First-principles data

ordered In₀.₅Sc₀.₅N [P3m1]
functional: PET-OMat-S (machine-learned potential)
G_Hill: 50.10 GPa
VRH-averaged elastic modulus E: 133.0 GPa
elastic constant C11: 211.4 GPa
elastic constant C12: 105.2 GPa
elastic constant C13: 90.93 GPa
elastic constant C33: 166.7 GPa

In₃NAs₂ [I-4m2]
functional: GGA-PBEsol
G_Hill: 27.28 GPa
VRH-averaged elastic modulus E: 72.66 GPa
elastic constant C11: 117.7 GPa
elastic constant C12: 45.20 GPa
elastic constant C13: 59.21 GPa
elastic constant C33: 88.08 GPa

ZnIr₂Zr [Fm-3m]
functional: PET-OMAD-S (machine-learned potential)
G_Hill: 69.07 GPa
VRH-averaged elastic modulus E: 186.9 GPa
elastic constant C11: 255.0 GPa
elastic constant C12: 190.4 GPa
elastic constant C44: 114.2 GPa
polycrystalline Poisson's ratio ν (Hill average): 0.353

TiSiC₂ [P-4m2]
functional: PET-MAD-S 1.6 (machine-learned potential)
G_Hill: 80.82 GPa
VRH-averaged elastic modulus E: 212.2 GPa
elastic constant C11: 357.2 GPa
elastic constant C12: 71.79 GPa
elastic constant C13: 142.1 GPa
elastic constant C33: 275.9 GPa

PtCu₃ [Pm-3m]
functional: PET-OMAD-S (machine-learned potential)
G_Hill: 59.75 GPa
VRH-averaged elastic modulus E: 161.8 GPa
highest zone-center phonon frequency of the computed cell: 234.2 cm⁻¹
alloy formation energy referenced to the Fm-3m phases of platinum and copper: -132.0 meV atom⁻¹
polycrystalline Poisson's ratio ν (Hill average): 0.354
longitudinal acoustic velocity (polycrystalline average): 4.509 km s⁻¹

La₂S₃ (lanthanum sesquisulfide) [P-3m1]
functional: GGA-PBEsol
G_Hill: 21.71 GPa
VRH-averaged elastic modulus E: 58.29 GPa
elastic constant C11: 103.8 GPa
elastic constant C12: 65.14 GPa
elastic constant C13: 52.26 GPa

In (indium) [I4/mmm], at a pressure of 4 GPa
functional: PET-OMAD-S (machine-learned potential)
remark: doubtful: it relaxed to a cell whose proportions differ from the given one's by over 8%
G_Hill: 8.46 GPa
VRH-averaged elastic modulus E: 24.25 GPa
elastic constant C11: 79.01 GPa
elastic constant C12: 42.11 GPa
elastic constant C13: 58.27 GPa
elastic constant C33: 64.52 GPa
experimental value: In (I4/mmm) at ambient pressure: Young's modulus = 11 GPa (293 K), C12 = 38.7 GPa (single crystal, extrapolated to 0 K, normal state), C13 = 40.5 GPa (single crystal, 293 K); In (bct, I4/mmm) at ambient pressure: C33 = 45.15 GPa (single crystal, 300 K); In (face-centred tetragonal, I4/mmm) at ambient pressure: shear modulus = 3.73 GPa; In (tetragonal, In type, I4/mmm) at ambient pressure: C11 = 45.1 GPa

NaInO₂ (sodium indate) [R-3m], uniaxially strained by -2.25% along [0001]
functional: GGA-PBEsol
G_Hill: 62.64 GPa
VRH-averaged elastic modulus E: 157.1 GPa
elastic constant C11: 229.6 GPa
elastic constant C12: 78.88 GPa
elastic constant C13: 54.51 GPa

ordered Ge₀.₅Si₀.₅C [P-6m2], uniaxially strained by -2% along [1-100]
functional: PBE+D3(BJ)
G_Hill: 46.39 GPa
VRH-averaged elastic modulus E: 119.6 GPa
strain-induced change in total energy: 7.776 meV atom⁻¹
uniaxial stress (tension positive): -8.447 GPa
polycrystalline Poisson's ratio ν (Hill average): 0.289

rock-salt RbF [Fm-3m]
functional: PET-OMAD-S (machine-learned potential)
G_Hill: 14.91 GPa
VRH-averaged elastic modulus E: 38.10 GPa
elastic constant C11: 58.90 GPa
elastic constant C12: 13.38 GPa
elastic constant C44: 11.16 GPa
highest zone-center phonon frequency of the computed cell: 181.5 cm⁻¹
experimental value: shear modulus = 12.74 GPa (rock salt, single crystal, 300 K, Hill average from single-crystal constants, ultrasonic pulse), Young's modulus = 33.35 GPa (NaCl structure, polycrystal, 298 K, Voigt-Reuss-Hill average of single-crystal constants, from single-crystal elastic constants), C11 = 55.25 GPa (300 K), C12 = 13.95 GPa (300 K), C44 = 9.3 GPa (NaCl type, single crystal, 298 K)

Al₂PtTi [P3m1]
functional: GGA-PBEsol
G_Hill: 53.13 GPa
VRH-averaged elastic modulus E: 140.7 GPa
elastic constant C11: 195.7 GPa
elastic constant C12: 102.3 GPa
elastic constant C13: 87.13 GPa
elastic constant C33: 263.1 GPa

chalcopyrite silver gallium telluride
functional: PET-OMAD-S (machine-learned potential)
G_Hill: 17.37 GPa
VRH-averaged elastic modulus E: 46.27 GPa
elastic constant C11: 61.87 GPa
elastic constant C12: 39.32 GPa
elastic constant C13: 38.41 GPa
elastic constant C33: 57.93 GPa

ordered Sr₀.₇₅Ca₀.₂₅Te [Pm-3m]
functional: PET-OMAD-S (machine-learned potential)
G_Hill: 21.60 GPa
VRH-averaged elastic modulus E: 53.61 GPa
highest zone-center phonon frequency of the computed cell: 137.2 cm⁻¹
ΔH_mix relative to SrTe (Fm-3m) and CaTe (Fm-3m): 13.14 meV atom⁻¹
polycrystalline Poisson's ratio ν (Hill average): 0.241
longitudinal acoustic velocity (polycrystalline average): 3.614 km s⁻¹

InTiN₂ [P4/mmm], 1/1 SL
functional: PET-MAD-S 1.6 (machine-learned potential)
G_Hill: 120.1 GPa
VRH-averaged elastic modulus E: 304.3 GPa
polycrystalline Poisson's ratio ν (Hill average): 0.267
longitudinal acoustic velocity (polycrystalline average): 7.292 km s⁻¹
S-wave velocity of the polycrystalline material: 4.114 km s⁻¹
elastic-constant Debye temperature TD: 609.8 K

B2 RuZr [Pm-3m]
functional: SevenNet-0 (machine-learned potential)
G_Hill: 26.94 GPa
VRH-averaged elastic modulus E: 77.08 GPa
elastic constant C11: 215.2 GPa
elastic constant C12: 169.1 GPa
elastic constant C44: 29.91 GPa
polycrystalline Poisson's ratio ν (Hill average): 0.430

LaYRu6B4 [P6/mmm]
functional: PET-OMAD-S (machine-learned potential)
G_Hill: 85.27 GPa
VRH-averaged elastic modulus E: 226.2 GPa
elastic constant C11: 325.1 GPa
elastic constant C12: 192.6 GPa
elastic constant C13: 140.9 GPa
elastic constant C33: 352.2 GPa

MnP-type palladium monosilicide
functional: PET-OMAD-S (machine-learned potential)
G_Hill: 60.49 GPa
VRH-averaged elastic modulus E: 161.0 GPa
polycrystalline Poisson's ratio ν (Hill average): 0.331
longitudinal acoustic velocity (polycrystalline average): 5.576 km s⁻¹
S-wave velocity of the polycrystalline material: 2.805 km s⁻¹
elastic-constant Debye temperature TD: 383.8 K

PbSi₃O₈ [Immm]
functional: GGA-PBEsol
G_Hill: 115.8 GPa
VRH-averaged elastic modulus E: 297.5 GPa
highest zone-center phonon frequency of the computed cell: 878.0 cm⁻¹
polycrystalline Poisson's ratio ν (Hill average): 0.285
longitudinal acoustic velocity (polycrystalline average): 7.869 km s⁻¹
S-wave velocity of the polycrystalline material: 4.317 km s⁻¹

AgCs₂AsBr₆ [Fm-3m]
functional: WC
G_Hill: 12.56 GPa
VRH-averaged elastic modulus E: 33.10 GPa
elastic constant C11: 55.47 GPa
elastic constant C12: 17.55 GPa
elastic constant C44: 9.48 GPa

NaCl-type strontium sulfide, at a pressure of 4 GPa
functional: GGA-PBEsol
G_Hill: 39.06 GPa
VRH-averaged elastic modulus E: 98.81 GPa
elastic constant C11: 165.2 GPa
elastic constant C12: 22.50 GPa
elastic constant C44: 25.48 GPa

rock-salt titanium monoboride
functional: PET-OMAD-S (machine-learned potential)
G_Hill: 65.44 GPa
VRH-averaged elastic modulus E: 173.9 GPa
elastic constant C11: 404.0 GPa
elastic constant C12: 52.16 GPa
elastic constant C44: 28.77 GPa
polycrystalline Poisson's ratio ν (Hill average): 0.329
experimental value: TiB (Pnma): Young's modulus = 467 GPa (whisker)

B₂NP [P3m1], under +3.6% shear between [11-20] and [1-100]
functional: GGA-PBEsol
G_Hill: 186.2 GPa
VRH-averaged elastic modulus E: 435.0 GPa
strain-induced change in total energy: 6.540 meV atom⁻¹
σ_shear: 6.607 GPa
polycrystalline Poisson's ratio ν (Hill average): 0.168
longitudinal acoustic velocity (polycrystalline average): 12.11 km s⁻¹

KZnAs [P63/mmc]
functional: GGA-PBEsol
G_Hill: 24.96 GPa
VRH-averaged elastic modulus E: 60.63 GPa
elastic constant C11: 108.4 GPa
elastic constant C12: 32.13 GPa
elastic constant C13: 9.38 GPa

zinc-blende aluminum phosphide [F-43m]
functional: GGA-PBE
G_Hill: 47.23 GPa
VRH-averaged elastic modulus E: 119.1 GPa
elastic constant C11: 125.9 GPa
elastic constant C12: 61.35 GPa
elastic constant C44: 60.96 GPa
highest zone-center phonon frequency of the computed cell: 426.5 cm⁻¹